Calculated properties

With HISS, we obtain for a Ga dangling bond (backed by two As and one O) near the interface of Al2O3 on cation-terminated In0.5Ga0.5As(001) (0.5 Å into the In0.5Ga0.5As from interface 2, the lower cation-terminated (001) face of In0.5Ga0.5As against Al2O3, total charge 0, reaction: Ga-F + H2O → Ga-OH + HF) (remark: one path at one site in one model; an end point may not be fully relaxed; the path dips below its end; not checked against measurements) an EFS relative to isolated neutral passivated site + H2O(g) of 0.19 eV.
With HISS, we obtain for a Si dangling bond (backed by two Si and one Ge) near the interface of HfO2/SiO2 on Si0.75Ge0.25(001) strained to Si (0.4 Å into the Si0.75Ge0.25 from interface 1, the upper (001) face of Si0.75Ge0.25 against SiO2, total charge 0, reaction: Si-H + H2O → Si-OH + H2) (remark: one path at one site in one model; the products have a lower arrangement; not checked against measurements) an EFS relative to isolated neutral passivated site + H2O(g) of 0.01 eV.